According to RPBE//rev-vdW-DF2, CH$_3$CO(ads) → CH$_2$CO(ads) + H(ads) on the Pt(111) surface (remark: not checked against measurements) has a ΔE$_r$ (each adsorbed species calculated separately) of 0.08 eV.
According to r2SCAN meta-GGA, an O atom (bonded to 3 Ga; 3.56 Å from the defect) at an O vacancy holding one H (charge -1; as H on metal; the missing O was bonded to 1 In and 2 Ga; nearest metals Ga at 1.8 Å, In at 2.1 Å, Ga at 2.4 Å, In at 3.0 Å and Ga at 3.6 Å) in amorphous InGaO_x (In/Ga = 1/2) (remark: such values missed their lab check; a learned potential made the glass; it may ionize in a larger cell; metals trap two of the electrons, and in HSE06 such forms are almost never as stable as charge +1) has a ¹⁷O NMR quadrupolar coupling parameter C_Q of 5.70 MHz and a η (EFG) of 0.59.
At the r2SCAN+rVV10 level, the etch step (*Si)(*SiH)Si(OH)2 + H2O(g) → (*SiH)Si(OH)3 + *SiH (H2O breaking the Si-Si back bond; once the site has reacted with 1 H2O) on Si(110), with one H on each top Si atom (1.25 nm² cell) shows a Si–O distance of the newly created bond at the product geometry of 1.64 Å and a Si–H distance of the newly created bond at the product geometry of 1.49 Å.
At the r2SCAN on HSE06 geometries level, the Ta–Al complex (Ta$_{\mathrm{Zr}}$–Al$_{\mathrm{Zr}}$) in baddeleyite (ZrO$_2$) (charge -1, spin 1/2, about C1 symmetry, nucleus: Zr with 7 O at 2.04 to 2.28 Å, 3.4 Å from the atom with the most spin) (remark: not checked against measurements) shows a ⁹¹Zr quadrupole coupling constant C$_Q$ of -20.0 MHz.
At the HSE06 hybrid DFT level, a Si atom (bonded to 3 O at 1.68 to 1.71 Å and 1 Hf at 2.86 Å; 1.3 Å from the defect's centre; 0.6 Å into the amorphous SiO2 from the interface) at an O vacancy (charge -1; spin moment 1 μB; 0.6 Å into the amorphous SiO2 from the interface) in a stack of (001)-oriented monoclinic HfO$_2$ on amorphous SiO$_2$ (remark: one small model of the interface) shows a q$_{IAO}$(Si) in the ground state of 0.97 e.
According to RPBE//rev-vdW-DF2, Al(CH3)2Cp adsorbed on Al-terminated NiAl(100) (remark: the same calculation in rev-vdW-DF2 missed its lab check on binding energies; an adsorbate's ring lies on the surface, and has nearly left its metal) has a harmonic-oscillator adsorption free energy at 10 Pa, 200 °C of 0.36 eV, a harmonic-oscillator adsorption free energy at 10 Pa, 300 °C of 0.69 eV and a harmonic-oscillator adsorption free energy at 10 Pa, 400 °C of 1.02 eV.
According to r2SCAN+rVV10//rev-vdW-DF2, SiH$_3$SiHSiH$_3$/CoSi$_2$(111) (Si-terminated) with 3.4 EtCp/nm² preadsorbed (1.49 nm² surface supercell) (remark: the same calculation in rev-vdW-DF2 missed its lab check on clean surfaces; an adsorbate has partly split; a bond is so stretched that an adsorbate may be little more than its pieces; an adsorbed state may be short-lived; the layer has a lower arrangement that the search missed; the clean surface was searched harder than the layer; the clean surface's cell may differ in width) has a shift in adsorption energy vs. the clean surface (positive if weaker) of 2.32 eV.
According to LAK on r2SCAN+rVV10 geometries, 2H-MoSe2 (P63/mmc) with Sb on 6.25% of the Se sites (2.0×10²¹ cm⁻³) (bulk layered crystal, periodic array of neutral dopants, at the undoped r2SCAN+rVV10 lattice, no spin-orbit coupling) (remark: the same calculation in HSE06 missed its lab check) has a m*$_{opt}$ along c (rigid-band model of the undoped host at the same hole density) of 1.57 m_0 and an optical effective mass perpendicular to the c axis of the undoped host in the rigid-band approximation at the same hole concentration of 0.903 m_0.
At the DD-PBE0 on HSE06 geometries level, a substitutional Re impurity at the Zn site in ZnO (charge +2, spin 3/2, about Cs symmetry, nucleus: Zn with 4 O at 1.96 to 2.07 Å, 3.47 Å from the atom with the most spin, mean of 2 alike) shows a C$_Q$(⁶⁷Zn) of 11.7 MHz and a net unpaired spin inside the atomic Voronoi polyhedron of 0.007 electrons.
At the r2SCAN meta-GGA level, the Li–Sr complex (Li$_{\mathrm{i}}$–Sr$_{\mathrm{Hf}}$) in m-HfO$_2$ (charge -1, atom: O with 1 Li at 1.92 Å, 3 Hf at 2.15 to 2.24 Å and 1 Sr at 2.51 Å, 1.9 Å from the defect) shows a ground-state q$_{Bader}$(O) of -1.39 e and a Bader charge difference Δq of O (defective minus pristine crystal) of -0.04 e.
According to HSE06 on r2SCAN geometries, an In atom (bonded to 6 O; 3.99 Å from the defect) at an O vacancy holding one H (charge -1; as H on metal; the missing O was bonded to 2 In and 1 Ga; nearest metals In at 2.0 Å, In at 2.1 Å, Ga at 2.1 Å, Zn at 2.7 Å and Zn at 3.2 Å) in amorphous In-Ga-Zn oxide (In:Ga:Zn = 2:1:1) (remark: such values missed their lab check, which had only other elements; a learned potential made the glass; it may ionize in a larger cell; metals trap two of the electrons, and in HSE06 such forms are almost never as stable as charge +1) has a C_Q(¹¹⁵In) of -157 MHz.
According to r2SCAN on HSE06 geometries, the Li–C complex (Li$_{\mathrm{i}}$–C$_{\mathrm{O}}$) in alpha-quartz SiO$_2$ (charge 0, spin 1/2, about C1 symmetry, nucleus: O with 2 Si at 1.60 Å, 2.79 Å from the atom with the most spin) (remark: in a test radical the isotropic part was over 25% off the all-electron value) has a ¹⁷O A$_{iso}$ of -3.93 MHz and an anisotropic part b of the ¹⁷O hyperfine interaction (A∥ = a$_{iso}$ + 2b) of -3.70 MHz.
According to RPBE, a single Re adatom on Cu(111) (unreacted with the surface) (remark: the same calculation in r2SCAN+rVV10 missed its lab check) has a binding energy relative to the free atom (positive = bound) of 2.28 eV.
According to LAK on r2SCAN geometries, a Zn atom (bonded to 4 O; 3.54 Å from the defect) at an O vacancy holding one H (charge +1; as H on metal; the missing O was bonded to 1 In and 3 Zn; nearest metals Zn at 2.0 Å, Zn at 2.1 Å, In at 2.4 Å, Zn at 2.8 Å and Zn at 3.4 Å) in amorphous InZnO_x (In/Zn = 1/3) (remark: such values missed their lab check; a learned potential made the glass) has a ⁶⁷Zn quadrupolar coupling constant C_Q of 23.0 MHz.
At the DFT (PBEsol) level, TiO$_2$:B,H (rutile, 1 B_Ti + 1 H_i in 16 f.u.) (stress-free P1 phase, most stable arrangement tested, ideal rutile frame with a ≤ b, single-domain state at fixed strain and 0 K) (remark: the same calculation in r2SCAN+rVV10 missed its lab check; the rutile cell can't hold a distortion that may lower it; the cell is polar, so this may be a frozen ferroelectric's response; undoped rutile TiO2 comes out much too soft) shows an average total (electronic + ionic) dielectric constant of 184, an ε$_a$(0) of 144, a b-axis static k value of 163 and a static dielectric tensor component ε$_{cc}$ of 245.
At the harmonic transition-state theory on r2SCAN+rVV10//rev-vdW-DF2 level, the CH$_2$C(C)C(CH$_3$)CO + O → CHC(C)C(CH$_3$)CO + OH reaction with all species adsorbed on Ru(10$\bar{1}$5) (remark: the same calculation in rev-vdW-DF2 missed its lab check on barriers; the barrier may be far too high, as the path may not begin at the reactant's lowest pose) shows a base-10 logarithm of the per-site forward rate constant in s⁻¹ at 200 °C and unit coverages of -7.2, a base-10 logarithm of the per-site forward rate constant in s⁻¹ at 300 °C and unit coverages of -3.6, a base-10 logarithm of the per-site forward rate constant in s⁻¹ at 400 °C and unit coverages of -1.2 and a 300 °C reverse rate constant per site at unit coverages, log10(k/s⁻¹) of 0.8.
According to rev-vdW-DF2, Me-amd adsorbed on Co(0001) (Me-amd: N,N'-dimethylacetamidinate) has an adsorbate net charge from Bader charge analysis of -0.47 e, a Δφ on adsorption at 0.85 nm² per adsorbate of -1.59 eV and a highest-frequency harmonic mode of the adsorbate of 3076 cm-1.
According to ωB97X-D3(BJ), the gas-phase ligand exchange HfI4 + In(CH3)3 → Hf(CH3)I3 + In(CH3)2I has a molar entropy of the transition structure for elementary step 1 of 2 on the singlet PES relative to the separated reactants (298 K, 1 bar) of -183.4 J/(mol K) and a zero-point energy contribution to the transition-state enthalpy relative to the separated reactants (singlet pathway, step 1 of 2) of 4.3 kJ/mol.
According to r2SCAN meta-GGA, interstitial Li diffusion in Mo$_3$Si (No. 223) has a QTAIM charge of Li in the ground-state configuration of 0.75 e, a local magnetic moment on Li in the most stable configuration of 0 μB, a ground-state relaxation volume of 11.2 Å³, a minimum Li-Mo distance in the ground state of 2.09 Å and a minimum Li-Si distance in the ground state of 2.24 Å.
According to HSE06 + transition-state theory with r2SCAN prefactors, H interstitial in amorphous Sn-Zn-O (Sn:Zn = 1:2) (sample-averaged value) (remark: a learned potential made the glass; the activation energy is too high, to judge by measurements on In-Ga-Zn oxides) has a log₁₀ D$_q$ (cm² s⁻¹), q = +1, at 100 °C of -16.6, a log₁₀ D$_q$ (cm² s⁻¹), q = +1, at 200 °C of -13.4, a log₁₀ D$_q$ (cm² s⁻¹), q = +1, at 300 °C of -11.4 and a log₁₀ D$_q$ (cm² s⁻¹), q = +1, at 400 °C of -9.9.
According to DFT (PBEsol), a supported Re_3 cluster on bare c-TaN(100) with a distorted substrate (remark: a soft, vacancy-free slab, unlike the real crystal; the same calculation in r2SCAN+rVV10 missed its lab check; reactions weren't searched for, so a lower one may exist) has an energy of the configuration with broken surface bonds relative to the lowest-energy intact one of -1.66 eV.
According to RPBE + transition-state theory with a kT/h prefactor, a Si dangling bond (backed by one Ge, one O and one Si) near the interface of SiO2 on Si0.5Ge0.5(001) strained to Si (0.7 Å into the Si0.5Ge0.5 from interface 2, total charge 0, reaction: Si-H + H′2 → Si-H′ + HH′) (remark: one path at one site in one model; the products have a lower arrangement; the same calculation in HSE06 missed its lab check) has a decadic logarithm of the ZPVE-corrected rate constant of the reverse reaction in s⁻¹ at 125 °C of -4.0 and a decadic logarithm of the ZPVE-corrected rate constant of the reverse reaction in s⁻¹ at 400 °C of 3.1.
According to HSE06 on r2SCAN geometries, an O atom (bonded to 2 In and 1 Ga; 2.76 Å from the defect) at an O vacancy holding one H (charge -1; as H on metal; the missing O was bonded to 1 In and 2 Ga; nearest metals In at 1.5 Å, Ga at 2.1 Å, Ga at 2.1 Å, In at 3.2 Å and Ga at 3.4 Å) in amorphous InGaO_x (In/Ga = 2/1) (remark: such values missed their lab check; a learned potential made the glass; the structure isn't a minimum in HSE06; it may ionize in a larger cell; metals trap two of the electrons, and in HSE06 such forms are almost never as stable as charge +1) has a ¹⁷O NMR quadrupolar coupling parameter C_Q of 5.43 MHz.
At the rev-vdW-DF2 level, the surface dissociation step CH$_3$NH$_2$* + * → CH$_3$NH* + H* on Si/Ti-terminated Ti$_5$Si$_3$(0001) (remark: not checked against measurements; the program warned about an electronic state) shows a ΔE$_r$ (each adsorbed species calculated separately) of -1.76 eV.
At the HSE06 ΔSCF on r2SCAN+rVV10 geometries level, an O atom (bonded to H and C, and to Ti of the surface; donating an H bond to Cl) of intact adsorbed EtOH on chlorinated rutile TiO2(110), with 2.6 terminal Cl and 2.6 bridging Cl per nm² (coverage 0.87 per nm²) (remark: not checked against measurements) shows an O 1s binding energy shift referenced to O bonded to H and C in gaseous ethanol of 0.46 eV.
According to DD-RSH-CAM, Bi on S's site in stibnite Sb2S3 (Pnma) (on the 4c site with 3 Sb neighbours at a mean 2.75 Å) has a shortest Bi–S bond length, q = +7 of 2.49 Å, a Bi dopant offset from the lattice site at q = +7 of 0.58 Å, a shortest Bi–S bond length, q = +5 of 2.53 Å, a Bi dopant offset from the lattice site at q = +5 of 1.66 Å, a shortest Bi–S bond length, q = +3 of 2.55 Å and a Bi dopant offset from the lattice site at q = +3 of 1.69 Å.
At the HSE06 on r2SCAN geometries level, an O atom (bonded to 3 Zn; 3.45 Å from the defect) at an O vacancy holding two H (charge +2; as one H on metal and a hydroxyl; the missing O was bonded to 2 Ga and 1 Zn; nearest metals Ga at 1.8 Å, Ga at 1.9 Å, Zn at 2.6 Å, Zn at 3.2 Å and Ga at 3.4 Å) in amorphous multicomponent oxide with In, Ga and Zn cations in a mole ratio of 1:3:6 (remark: such values missed their lab check; a learned potential made the glass) shows a ¹⁷O NMR quadrupolar coupling parameter C_Q of 3.96 MHz.
At the r2SCAN meta-GGA level, an O vacancy with added 2 H near the interface of SiO2 on the polar faces of 4H-SiC (5.0 Å into the a-SiO$_2$ from interface 1, (0001) Si face of 4H-SiC in contact with SiO$_2$) (remark: one site in one model; not checked against measurements) shows a passivation reaction energy referenced to H$_2$ molecules, with the Fermi level at midgap of 4H-SiC (negative = exothermic) of -1.47 eV.
According to r2SCAN-D4/SMD//B3LYP-D4, the reaction of H$_3$PO$_4$ with AlF$_2$(H$_2$O)–NHAl(OH)$_2$(H$_2$O) (model compound for AlN) that cleaves the Al–N linkage in aqueous solution (3 added explicit waters, c(etchant) = 1 mol/L, via initial addition of the new group to the metal) (remark: this method missed its lab check; rough, as its top isn't a saddle; the metal has fewer neighbors than in many solids, so may react far more easily than its film; the metal may hold too few waters; ωB97M-V's barriers on metals are below measured ones; forms with a further bridge, which can be much lower, were left out) has a ΔG‡(25 °C, largest rise from reactants or any earlier minimum) of 55.6 kJ/mol and a log10 of the per-bond transition state theory rate in s⁻¹ at 25 °C in 1 M etchant of 3.0.
According to r2SCAN meta-GGA, an O atom (bonded to 3 In; to 4 In without the defect; 2.60 Å from the defect) at an O vacancy (charge +2; the missing O was bonded to 4 In; nearest metals In at 2.2 Å, In at 2.4 Å, In at 2.5 Å, In at 2.7 Å and In at 3.6 Å) in amorphous multicomponent oxide with In, Ga and Zn cations in a mole ratio of 4:1:1 (remark: such values missed their lab check; a learned potential made the glass) has a ¹⁷O NMR quadrupolar coupling parameter C_Q of 3.45 MHz and a η (EFG) of 0.36.
According to r2SCAN+rVV10, a 5-atom Al cluster on monolayer MoTe2 (unreacted with the surface) (remark: this method missed its lab check) has an E$_{upright}$/heaped − E$_{flat}$ of -0.08 eV.
According to rev-vdW-DF2, the reaction RhCl(CO)2* + O* → RhCl(CO)* + CO2* on Rh(111) precovered with 9.9 O per nm² (1.01 nm² cell) (remark: this method missed its lab check on clean surfaces' barriers; the layer rearranges into a higher form than its reference, and a lower one may exist; the search may have missed a lower arrangement of the layer; the barrier may be too low, as DFT didn't follow the whole path; DFT didn't follow the whole path) has a transition-state energy relative to the separately adsorbed reactants of 1.32 eV.